Computed values

[r2SCAN+rVV10] In3PTe3 (R3m, no. 160): magnetic moment = 0.00 μB per atom